The recoil ejection of Si from the surface of H-terminated Si(100)-(2×1) (one H per dimer atom) (kick along the outward normal to the Si atom, which has 4 Si-Si bonds to the surface and lies 2.61 Å below the highest atom, 1.18 nm² cell at 0 K, one trajectory after a recoil of 12.36 eV) was studied in r²SCAN molecular dynamics, where its force on silicon directed back towards the surface at 55.06 fs equals 1.91 eV/Å, its force on silicon directed back towards the surface at 67.73 fs equals 1.85 eV/Å, its force on silicon directed back towards the surface at 83.13 fs equals 1.36 eV/Å, its force on silicon directed back towards the surface at 105.13 fs equals 1.12 eV/Å and its force on silicon directed back towards the surface at 140.33 fs equals 0.46 eV/Å.